First-principles data

1. interstitial oxygen in amorphous gallium zinc oxide (Ga:Zn = 1:2), at a site where it rests at charge 0 as a peroxide ion, with O bonded to Zn at 1.97 Å, Zn at 2.04 Å, Zn at 2.20 Å, and O bonded to Zn at 2.01 Å, Ga at 2.20 Å, Zn at 2.50 Å: HSE06 (relaxed in HSE06) (remark: a learned potential made the glass; not checked against measurements, and a related check on crystals missed; one site in one model; includes a lasting rearrangement of the glass) Ec − ε(2-/-) 1.22 eV, ε(2-/0) − Ev 1.90 eV, ε(2-/-) − Ev 1.61 eV